DFT results

reaction Ni(iPr-amd)2(g) + 3 AlH3(N(CH3)3)(g) → NiAl3(s) + 2 CH3CH(CH3)NC(CH3)NC(CH3)CH3(g) + 3 N(CH3)3(g) + 11/2 H2(g), iPr-amd: N,N'-diisopropylacetamidinate by ωB97M-V with measured sublimation enthalpies and rev-vdW-DF2's formation energy of the solid (remark: this method missed its lab check) → enthalpy of reaction at 298 K -0.54 eV
amorphous In-Ga-Zn-O (In:Ga:Zn = 4:2:3), H on metal at an O vacancy holding one H (charge -1; with two electrons trapped on metals) by HSE06 on r²SCAN geometries (remark: such values missed their lab check, which had only other elements; a learned potential made the glass; most sites may ionize in a larger cell; some sites include a lasting rearrangement of the glass; most sites are probably less stable than at charge +1) → average absolute quadrupolar coupling constant C_Q of H-2, 3 sites bonded to 1 In and 1 Zn 0.066 MHz
AlN, Si-for-Al substitution adjacent to a vacant N site (SiAl–VN), charge -3, spin 1/2, about Cs symmetry, nucleus: N with 4 Al at 1.80 to 2.17 Å, 2.97 Å from the atom with the most spin by DD-PBE0 on HSE06 geometries → isotropic part of the nitrogen-14 hyperfine tensor 6.90 MHz, ¹⁴N anisotropic hyperfine constant b (A∥ = a + 2b) 1.42 MHz, C_Q(¹⁴N) -0.44 MHz, spin density integrated over the atom's Voronoi cell 0.029 electrons
a shorted capacitor of polar (Pca21) Hf0.5Zr0.5O2 (001) between N-ended TiN(111) electrodes, 8 cation planes thick, ordered alloy, rock-salt TiN strained to fit the film, abrupt single-domain model, polarization counted from cubic fluorite, with 1/2 O added and 1/2 H added for each outermost cation at its top interface, polarized toward the top interface by TASK on r²SCAN+rVV10 geometries (remark: the same calculation in HSE06 missed its lab check; an electrode reconstructed) → n-type Schottky barrier with polarisation pointing away from the interface 2.52 eV, electron barrier height for polarization directed toward the interface 2.81 eV, hole injection barrier at the electrode from which the polarization points away 2.82 eV, hole barrier height for polarization directed toward the interface 2.53 eV
one Ti adatom on the Cu(110) surface biaxially compressed by 1.5% by r²SCAN+rVV10 → place-exchange energy with a surface atom -0.197 eV
interstitial B at the Σ5 (210)[001] symmetric tilt grain boundary in CsCl-type NiAl, 0.37 nm² of boundary per B atom, tensile test along the boundary normal at T = 0 K, in-plane lattice constants held fixed, 88-site bicrystal, shortest in-plane dimension 5.7 Å, boundary separation 14 Å by RPBE (remark: not checked against measurements; usually a few % past an instability) → σ_ideal (peak normal tensile stress) 16.4 GPa
alpha-quartz SiO2, Hf-for-Si substitution adjacent to a Hf-for-Si substitution (HfSi–HfSi), charge +1, spin 1/2, about C1 symmetry, nucleus: Hf with 6 O at 1.90 to 2.84 Å, part of the defect, 2.14 Å from the atom with the most spin by DD-PBE0 on HSE06 geometries → spin density integrated over the atom's Voronoi cell -0.019 electrons
amorphous Ga-Zn mixed oxide with a molar Ga-to-Zn ratio of 1:1, Zn atom (bonded to 4 O; 3.61 Å from the defect) at interstitial H (charge +1; as a hydroxyl; nearest metals Zn at 2.4 Å, Zn at 2.5 Å, Zn at 2.5 Å, Ga at 3.0 Å and Zn at 3.0 Å) by r²SCAN (remark: such values missed their lab check; a learned potential made the glass) → ⁶⁷Zn C_Q 23.2 MHz, EFG asymmetry parameter η 0.87